- FeCo(1 1 0) (Pm-3m), 9.9 Å film: PBEsol average distance from each atom to its closest neighbor 2.385 Å, height difference between the highest and lowest nuclei in the film 7.981 Å, minimum interatomic distance 2.326 Å
- CuCaAs (I41md), neutral Cu-on-As antisite (CuAs), 30-atom cell: LDA electronic density of states near the Fermi level (within about 0.4 eV) 0.320 states/eV per atom
- MnYB4 (Pbam), Ni substituting for Mn (NiMn), 1 in 8: PBEsol unit-cell edge length a 5.880 Å, b lattice parameter 11.38 Å, unit-cell parameter c 3.355 Å, avg. dopant–NN distance (11 neighbors) 2.292 Å, lattice volume change on a per-atom basis 0.136 %
- Pt5Ge2(1 0 0) (C2/c), 10.7 Å film: HISS (remark: doubtful: it includes the strain energy of another functional's geometry) surface energy per unit area 1.13 J m-2
- CoZr2Si2(0 1 0) (C2/m), 7.7 Å film: PBEsol E_vac − EF 4.21 eV
- InGa7N8 (Pm), O substituting for N (site 7 of 8), 1 in 16: PBEsol+D3(BJ) calculated largest spacing between adjacent energy levels near the Fermi level 0.925 eV, calculated HOMO-LUMO energy gap ΔEHL 0.000 eV
- pyrite IrO2, Cl substituting for O (ClO), 1 in 16: HSE06 electronic density of states near the Fermi level (within about 0.4 eV) 0.513 states/eV per atom
- InCu3Ag(0 0 1) (P-1), 12.1 Å film: PBEsol electronic density of states near the Fermi level (within about 0.2 eV) 0.381 states/eV per atom